Computed values

Q: What does r2SCAN give for the (110) surface of MnNi4Al3 (Im-3m)?
A: The surface energy is 1.8 J/m2.

Task: estimate the r²SCAN+rVV10 result for the (010) surface of AgMgGaTe3 (Cm).
Answer: surface energy 0.4 J/m2

Task: estimate the r²SCAN+U+rVV10 result for a (10-1) slab of Ni<sub>2</sub>SbAsO<sub>6</sub> (#2).
Answer: surface energy 1.1 J/m2

Task: estimate the r²SCAN+rVV10 result for the (100) surface of PtN2 (Pa-3).
Answer: surface energy 2.8 J/m2

Q: What does r2SCAN give for a (011) slab of IrSi<sub>29</sub>N<sub>40</sub> (#1) (remark: may be polar)?
A: The surface energy is 2.5 J/m2.

Task: estimate the r2SCAN result for a (130) slab of Y<sub>3</sub>Ir<sub>3</sub>Al (#63).
Answer: surface energy 1.4 J/m2

Task: estimate the r2SCAN result for a (100) slab of K<sub>2</sub>MgSnTe<sub>4</sub> (#121).
Answer: surface energy 0.2 J/m2

Task: estimate the RPBE result for a (210) slab of InTe (#225) (remark: perhaps lowered by a distortion).
Answer: surface energy 0.1 J/m2

Q: What does r2SCAN give for a (20-1) slab of Rb(O<sub>2</sub>)<sub>3</sub> (#15)?
A: The surface energy is 0.1 J/m2.

Task: estimate the r²SCAN+rVV10 result for a (112) slab of La<sub>3</sub>Si<sub>2</sub>O (#2) (remark: perhaps lowered by a distortion).
Answer: surface energy 0.9 J/m2

Q: What does r2SCAN give for the (001) surface of NbPdSi (Pnma)?
A: The surface energy is 2.4 J/m2.

Q: What does r2SCAN give for a (11-1) slab of KBiO<sub>2</sub> (#15)?
A: The surface energy is 0.3 J/m2.

Q: What does r2SCAN give for a (0001) slab of Ca<sub>2</sub>Pd<sub>3</sub>Cu (#166)?
A: The surface energy is 1.2 J/m2.

Task: estimate the r²SCAN+rVV10 result for the (100) surface of CsBaBi (Pnma).
Answer: surface energy 0.4 J/m2

Q: What does r2SCAN give for a (100) slab of Ag<sub>8</sub>MnGa<sub>7</sub>O<sub>16</sub> (#12)?
A: The surface energy is 0.7 J/m2.

Q: What does r²SCAN+rVV10 give for a (10-11) slab of SrGeTeO<sub>6</sub> (#149) (remark: may be polar)?
A: The surface energy is 1.2 J/m2.